Simulation summary

Ti2VMoN2 (Imm2), -3% uniaxial strain along [001]
functional: DFT (PBEsol)
remark: without LO-TO splitting
highest optical phonon frequency at Γ: 694 cm⁻¹

Hf2ZrN (Cmmm), +2.4% uniaxial strain along [010], other dimensions held
functional: DFT (PBEsol)
remark: without LO-TO splitting
highest optical phonon frequency at Γ: 621 cm⁻¹

In3GaN2As2 (Cm), -0.5% biaxial strain in the (010) plane
functional: GAM
remark: without LO-TO splitting
highest optical phonon frequency at Γ: 473 cm⁻¹

Ge2As2Te5 (P-3m1), -2.4% biaxial strain in the (10-10) plane, other dimensions held
functional: r2SCAN+rVV10
remark: without LO-TO splitting
highest optical phonon frequency at Γ: 200 cm⁻¹

LuGaO3 (Imma)
functional: MACE-MPA-0 (machine-learned potential)
remark: without LO-TO splitting
highest optical phonon frequency at Γ: 670 cm⁻¹

Rb2TiCl4Br2 (I4/mmm)
functional: hybrid DFT (HSE06)
remark: without LO-TO splitting
highest optical phonon frequency at Γ: 338 cm⁻¹

NbAl (P-6m2)
functional: DFT (r2SCAN)
remark: without LO-TO splitting
highest optical phonon frequency at Γ: 341 cm⁻¹

Co2PdSn4 (R-3m), +0.75% biaxial strain in the (0001) plane
functional: DFT (PBEsol)
remark: without LO-TO splitting
highest optical phonon frequency at Γ: 210 cm⁻¹

Hf2GaN (P6_3/mmc)
functional: DFT (PBEsol)
remark: without LO-TO splitting
highest optical phonon frequency at Γ: 549 cm⁻¹

Ru2W3CN4 (P3m1)
functional: DFT (PBEsol)
remark: without LO-TO splitting
highest optical phonon frequency at Γ: 725 cm⁻¹

Ni5Ge (Cmmm)
functional: MACE-MPA-0 (machine-learned potential)
remark: without LO-TO splitting
highest optical phonon frequency at Γ: 253 cm⁻¹

Ti3Mo2Pd (P4/mmm)
functional: DFT (PBEsol)
remark: without LO-TO splitting
highest optical phonon frequency at Γ: 293 cm⁻¹

Zn3Pb3Se5Te (P3m1), on the lattice of Zn3Hg3Se5Te
functional: DFT (r2SCAN)
remark: without LO-TO splitting
highest optical phonon frequency at Γ: 248 cm⁻¹

AgCuSn4 (P4/mmm)
functional: MACE-MPA-0 (machine-learned potential)
remark: without LO-TO splitting
highest optical phonon frequency at Γ: 125 cm⁻¹

BaAgAuF6 (C2)
functional: HSE03
remark: doubtful: this method may have relaxed the cell to another structure than the given one; without LO-TO splitting
highest optical phonon frequency at Γ: 625 cm⁻¹

SrCuZn2Ga (Imm2)
functional: PET-MAD-S 1.6 (machine-learned potential)
remark: without LO-TO splitting
highest optical phonon frequency at Γ: 194 cm⁻¹

Ca3Sc4O9 (R3)
functional: rigid-ion Morse (force field)
remark: without LO-TO splitting
highest optical phonon frequency at Γ: 796 cm⁻¹

Y2Au2Ga (Cmmm)
functional: DFT (PBEsol)
remark: without LO-TO splitting
highest optical phonon frequency at Γ: 180 cm⁻¹

BaAg2HfSe3S (P1)
functional: DFT (r2SCAN)
remark: without LO-TO splitting
highest optical phonon frequency at Γ: 351 cm⁻¹

Cr3Bi2 (R-3m)
functional: PET-OMat-S (machine-learned potential)
remark: without LO-TO splitting
highest optical phonon frequency at Γ: 286 cm⁻¹

Pd5Ag3 (Cmmm)
functional: hybrid DFT (HSE06)
remark: without LO-TO splitting
highest optical phonon frequency at Γ: 199 cm⁻¹

W2Mo2S7Se (P3m1), -1.5% biaxial strain in the (0001) plane
functional: r2SCAN+D3(BJ)
remark: without LO-TO splitting
highest optical phonon frequency at Γ: 479 cm⁻¹

LiSeO3F (C2/m), on the lattice of LiSO3F
functional: r2SCAN+D3(BJ)
remark: without LO-TO splitting
highest optical phonon frequency at Γ: 1021 cm⁻¹

wurtzite magnesium telluride, +0.75% biaxial strain in the (0001) plane
functional: PET-OMAD-S+D3(BJ) (machine-learned potential)
remark: without LO-TO splitting
highest optical phonon frequency at Γ: 267 cm⁻¹